DFT results

[r2SCAN] SmCr2Si2 (samarium chromium silicide) (space group I4/mmm): average volume of samarium atoms by Bader partitioning = 18.2 Å³, average volume of chromium atoms by Bader partitioning = 13.7 Å³, average volume of silicon atoms by Bader partitioning = 21.0 Å³
[r2SCAN] Ba6Gd2W3O18 (space group R-3m): average volume of barium atoms by Bader partitioning = 22.8 Å³, average volume of gadolinium atoms by Bader partitioning = 13.8 Å³, average volume of tungsten atoms by Bader partitioning = 8.6 Å³, average volume of oxygen atoms by Bader partitioning = 13.7 Å³